First-principles data

Task: estimate the HSE result for SrCu3 in R-3m, no. 166.
Answer: calculated energy gap 0.00 eV

Task: estimate the GGA-PBEsol result for SnCd5Se5Te in P3m1, no. 156.
Answer: compression modulus 66 GPa

Task: estimate the GGA-PBEsol result for Li2CaI4 in Cmmm, no. 65.
Answer: conduction-band effective mass 0.65 m₀

Q: What does vdW-DF2 give for SnGe5Si2 in Amm2, no. 38?
A: The mean atomic volume is 26.6 Å³ per atom.